Simulation summary

Formula; Symmetry; Theory; Energy of formation [eV/atom]
Ba3SrCa2W2O12; P1; r²SCAN; -3.06
SnNb2O6; C2/c; r2SCAN+rVV10; -2.64
Ru2TaSi; Fm-3m; PBE; -0.45
Ta5Si2B; Ima2; PBE; -0.65
RbMo3As3; P63/m; r²SCAN; -0.26
KBiO2; C2/c; r²SCAN; -1.50
Li3NiN; Pm-3m; PBEsol; 0.22
K3Rh5Te10; C2/m; r²SCAN; -0.64
KLi6IrO6; R-3m; r²SCAN; -1.76
Mn2FeSn2; C2/m; r²SCAN; 0.01
SrRu2GaGe; Fdd2; PBE; -0.32
Li11P2S9Cl3; P1; r2SCAN+rVV10; -1.35